DFT results

crystal	symmetry	case	functional	remark	result	measured
tetragonal Pt₃Al	P4/mbm, tetragonal	Zr replacing Al, 1 out of 8	DFT-PBEsol	-	substitution energy -1.26 eV	-
As1 Bi1 Ca1 Mg2	P3m1, trigonal	-	r2SCAN+SOC	-	calculated widest gap near the Fermi level 0.634 eV; calculated gap between filled and empty levels 0.634 eV	-
Al4 Sc1 Y1	F4̄3m, cubic	Mg replacing Sc, 1 out of 8	r2SCAN+SOC	-	density of states within about 0.4 eV of the Fermi level 0.499 states/eV per atom	-
V3Pd6CuAg2	Cmmm	-	BEEF-vdW	-	volume 15.3 Å³ per atom	-
chalcopyrite ZnSiP₂	I4̄2d, tetragonal	-	DFT (LDA)	-	calculated widest gap near the Fermi level 1.194 eV; calculated gap between filled and empty levels 1.194 eV	band gap 2.07 eV (chalcopyrite, pseudodirect)
Al3 Ni2 Pt1	P4/mmm, tetragonal	Cd replacing Al (14-fold site), 1 out of 12	DFT-PBEsol	-	density of states within about 0.4 eV of the Fermi level 0.420 states/eV per atom	-
Ge2 Hf1 Ti1 V2	I4mm, tetragonal	Nb replacing Ti, 1 out of 5	optB88-vdW	-	density of states within about 0.4 eV of the Fermi level 0.571 states/eV per atom	-
Mo1 Ni2 Si3	R3m, rhombohedral	(112̄0)-oriented surface, film 5.6 angstroms in thickness	DFT-PBEsol	-	density of states within about 0.2 eV of the Fermi level 0.808 states/eV per atom	-
4Hb-TaSe₂	P6₃/mmc, hexagonal	Au replacing Ta (site 2 of 2), 1 out of 12	SevenNet-l3i5 (machine-learned potential)	doubtful: it includes the strain energy of another functional's geometry	substitution energy 2.55 eV	-
Ir1 Sn2	Fm3̄m, cubic	-	rev-vdW-DF2	-	density of states within about 0.4 eV of the Fermi level 0.452 states/eV per atom	-
Cd2 Mg2 S3 Se1	Cm, monoclinic	-	DFT (LDA)	-	mean electron mass 0.16 electron masses	-
Ge2 Sn3	F222, orthorhombic	Sb replacing Sn (site 2 of 3), 1 out of 18	DFT (r2SCAN)	-	density of states within about 0.4 eV of the Fermi level 0.169 states/eV per atom	-
SrHg2In2	I4/mmm	-	DFT (r2SCAN)	-	density of states within about 0.2 eV of the Fermi level 0.353 states/eV per atom	-
Cd1 In2 O6 Sn1	R3, rhombohedral	neutral Cd on the In site (site 2 of 2), 30-atom cell, μi = μi(pure element)	DFT-PBEsol	-	defect formation energy 2.90 eV	-
epsilon-CoSi	-	Ag replacing Si, 1 out of 16	DFT (r2SCAN)	doubtful: the moment doesn't fit the electron count, so bands are partly filled on this k-mesh	calculated gap between filled and empty levels 0.000 eV	-
Hf2Ni2Au	P4/mbm	(100) surface, 10.4 Å film	MS-PBEl	-	density of states within about 0.2 eV of the Fermi level 0.590 states/eV per atom	-
NiAgCu2	R-3m	-	DFT-PBEsol	-	bulk modulus 163 GPa	-
Co1 Ni3	R3̄m, rhombohedral	(101̄0)-oriented surface, film 4.9 angstroms in thickness	hybrid DFT (HSE06)	-	calculated band gap 0.00 eV	-
Zn₂SiO₄-II	-	Zr replacing Zn, 1 out of 8	hybrid DFT (HSE06)	-	calculated widest gap near the Fermi level 2.761 eV; calculated gap between filled and empty levels 2.761 eV	undoped Zn2SiO4 (willemite, R-3): band gap 5.4 eV
Bi4 Mg5 Sr1	P3̄m1, trigonal	La replacing Sr, 1 out of 4	hybrid DFT (HSE06)	doubtful: the k-mesh, or the interpolation on it, may be too coarse	calculated widest gap near the Fermi level 0.441 eV	-
S3 Zr2	R3̄, rhombohedral	-	MACE-MPA-0 (machine-learned potential)	-	energy of formation -1.58 eV per atom	-
N3 Sc1 Y2	Immm, orthorhombic	-	SCAN	-	calculated widest gap near the Fermi level 0.505 eV; calculated gap between filled and empty levels 0.505 eV	-
Ba3 In2 O5 Se1	P4/mmm, tetragonal	Bi replacing Se, 1 out of 4	B3PW91	-	net spin moment of the cell 1 μB	-
Ag1 Al7 Pt5 Ru2	Cm, monoclinic	-	DFT-PBEsol	doubtful: the cells may differ in a second way, such as a distortion that only some of them made, so their differences needn't come from the stated change	density of states within about 0.4 eV of the Fermi level 0.605 states/eV per atom	-
Al1 N1 Y3	Pm3̄m, cubic	Sn replacing Al, 1 out of 8	hybrid DFT (HSE06)	-	substitution energy -0.77 eV	-
In4HgSe3	Pmn21	(110) surface, 12.0 Å film	HISS	-	electron affinity 3.76 eV	-
YbAg2Si2	I4/mmm	(100) surface, 6.2 Å film	DFT (r2SCAN)	doubtful	density of states within about 0.2 eV of the Fermi level 1.688 states/eV per atom	-
Ir3Pt	P4/mmm	neutral Ir vacancy (next to 12 Ir), 48-atom cell	DFT (r2SCAN)	-	density of states within about 0.4 eV of the Fermi level 1.047 states/eV per atom	-
Ca2AuZn4Si3	P-4m2	-	rev-vdW-DF2	-	density of states within about 0.4 eV of the Fermi level 0.261 states/eV per atom	-
NaTl2MnCl6	I4/m	neutral Cl vacancy (next to 1 Mn), 30-atom cell, from the pure elements	r2SCAN+rVV10	-	defect formation energy 1.45 eV	-
AuCu3-type YPd₃	-	neutral vacancy on the Pd sublattice, 32-atom cell, Pd-rich growth conditions	MS1	doubtful: it includes the strain energy of another functional's geometry	defect formation energy 1.61 eV	-
In1 Pb3 Zr5	P6₃/mcm, hexagonal	Sn replacing In, 1 out of 4	DFT (r2SCAN)	-	lattice constant a 8.917 Å; lattice constant c 6.004 Å; mean distance from the doped site to its 8 nearest neighbours 2.926 Å; change in volume per atom 0.104 %	-